Computed values

formula; space group; method; remark; result
orthorhombic barium nitridoborate (Ba3B2N4); P2_12_12_1, no. 19; DFT (r2SCAN); signs depend on the cell's orientation; second-order nonlinear coefficient d14 0.04 pm/V
tetragonal ordered Mg0.5Hg0.5Te; P-4m2, no. 115; DFT (r2SCAN); signs depend on the cell's orientation; second-order nonlinear coefficient d31 -86.9 pm/V
SeS; C2; DFT (r2SCAN); signs depend on the cell's orientation; "second-order nonlinear coefficient d14 24.8 pm/V; second-order nonlinear coefficient d22 11.5 pm/V; second-order nonlinear coefficient d16 -5.89 pm/V; second-order nonlinear coefficient d23 4.44 pm/V"
monoclinic diindium triselenide (In2Se3); Cc, no. 9; DFT (r2SCAN); signs depend on the cell's orientation; "second-order nonlinear coefficient d33 103 pm/V; second-order nonlinear coefficient d12 49.5 pm/V; second-order nonlinear coefficient d32 -37.0 pm/V; second-order nonlinear coefficient d11 -28.6 pm/V; second-order nonlinear coefficient d31 -26.1 pm/V; second-order nonlinear coefficient d13 4.89 pm/V"
tetragonal InScAg2S4; I-4, no. 82; DFT (r2SCAN); signs depend on the cell's orientation; "second-order nonlinear coefficient d14 27.7 pm/V; second-order nonlinear coefficient d31 -0.57 pm/V"
Ru2AsP3; Pm; DFT (r2SCAN); signs depend on the cell's orientation; "second-order nonlinear coefficient d11 71.2 pm/V; second-order nonlinear coefficient d33 26.5 pm/V; second-order nonlinear coefficient d12 16.1 pm/V; second-order nonlinear coefficient d32 12.2 pm/V; second-order nonlinear coefficient d31 7.31 pm/V; second-order nonlinear coefficient d13 7.19 pm/V"
orthorhombic silver sodium nitrite (NaAg(NO2)2); Fdd2, no. 43; DFT (r2SCAN); signs depend on the cell's orientation; "second-order nonlinear coefficient d32 -8.10 pm/V; second-order nonlinear coefficient d31 -2.45 pm/V; second-order nonlinear coefficient d33 1.62 pm/V"
cubic CoVGe; F-43m, no. 216; DFT (r2SCAN); signs depend on the cell's orientation; second-order nonlinear coefficient d14 142 pm/V
monoclinic YLuO3; C2, no. 5; DFT (r2SCAN); signs depend on the cell's orientation; "second-order nonlinear coefficient d16 -0.20 pm/V; second-order nonlinear coefficient d22 0.12 pm/V; second-order nonlinear coefficient d23 0.10 pm/V; second-order nonlinear coefficient d14 0.00 pm/V"
rhombohedral barium titanium oxide; -; DFT (r2SCAN); signs depend on the cell's orientation; "second-order nonlinear coefficient d33 20.9 pm/V; second-order nonlinear coefficient d31 7.82 pm/V; second-order nonlinear coefficient d22 1.19 pm/V"
rhombohedral magnesium hafnate (MgHfO3); R3c, no. 161; DFT (r2SCAN); signs depend on the cell's orientation; "second-order nonlinear coefficient d33 -5.59 pm/V; second-order nonlinear coefficient d22 1.56 pm/V; second-order nonlinear coefficient d31 0.66 pm/V"
monoclinic yttrium oxide hydroxide nitrate (Y4O(NO3)(OH)9); P2_1, no. 4; DFT (r2SCAN); signs depend on the cell's orientation; "second-order nonlinear coefficient d22 0.61 pm/V; second-order nonlinear coefficient d23 -0.29 pm/V; second-order nonlinear coefficient d14 -0.27 pm/V; second-order nonlinear coefficient d16 -0.05 pm/V"
TlBe2(BO3)F2; R32; DFT (r2SCAN); signs depend on the cell's orientation; second-order nonlinear coefficient d11 0.74 pm/V
orthorhombic lanthanum hafnium oxynitride (LaHfO2N); I2_12_12_1, no. 24; DFT (r2SCAN); signs depend on the cell's orientation; second-order nonlinear coefficient d14 -7.23 pm/V
orthorhombic AsPS3; Ima2, no. 46; DFT (r2SCAN); signs depend on the cell's orientation; "second-order nonlinear coefficient d33 -29.3 pm/V; second-order nonlinear coefficient d32 2.93 pm/V; second-order nonlinear coefficient d31 2.40 pm/V"
chalcopyrite Ga0.5Al0.5As; -; DFT (r2SCAN); signs depend on the cell's orientation; second-order nonlinear coefficient d14 54.0 pm/V
orthorhombic MgSrBaP2; Cmc2_1, no. 36; DFT (r2SCAN); signs depend on the cell's orientation; "second-order nonlinear coefficient d33 -27.1 pm/V; second-order nonlinear coefficient d31 3.89 pm/V; second-order nonlinear coefficient d32 3.27 pm/V"
SrCaMgAs2; Cmc21; DFT (r2SCAN); signs depend on the cell's orientation; "second-order nonlinear coefficient d33 -10.7 pm/V; second-order nonlinear coefficient d32 10.7 pm/V; second-order nonlinear coefficient d31 -8.89 pm/V"
orthorhombic SnSr2S4; Ama2, no. 40; DFT (r2SCAN); signs depend on the cell's orientation; "second-order nonlinear coefficient d32 -12.6 pm/V; second-order nonlinear coefficient d31 10.2 pm/V; second-order nonlinear coefficient d33 -5.86 pm/V"
21H-silicon carbide; -; DFT (r2SCAN); signs depend on the cell's orientation; "second-order nonlinear coefficient d33 10.8 pm/V; second-order nonlinear coefficient d31 -5.68 pm/V; second-order nonlinear coefficient d22 1.13 pm/V"
tetragonal Cu2CaSiSe4; I-42m, no. 121; DFT (r2SCAN); signs depend on the cell's orientation; second-order nonlinear coefficient d14 -17.7 pm/V
orthorhombic C6H8BKN4; Cmc2_1, no. 36; DFT (r2SCAN); signs depend on the cell's orientation; "second-order nonlinear coefficient d33 0.55 pm/V; second-order nonlinear coefficient d32 -0.12 pm/V; second-order nonlinear coefficient d31 0.00 pm/V"
zirconium nickel tin half-Heusler; -; DFT (r2SCAN); signs depend on the cell's orientation; second-order nonlinear coefficient d14 -186 pm/V
ZnCr2O7; P21; DFT (r2SCAN); signs depend on the cell's orientation; "second-order nonlinear coefficient d22 -3.08 pm/V; second-order nonlinear coefficient d16 -0.58 pm/V; second-order nonlinear coefficient d23 0.42 pm/V; second-order nonlinear coefficient d14 -0.25 pm/V"